DFT results

TiAl₉ (Cmmm, #65), (041) surface plane by DFT (r2SCAN) => work function 4.14 eV
In₃O₃F₂ (C2/m, #12), gap: G0W0, wavelength: 589, thickness: 500 by G0W0 from r²SCAN => calculated band gap by G0W0 to which the spectrum is moved 3.92 eV, calculated band gap by G0W0 3.92 eV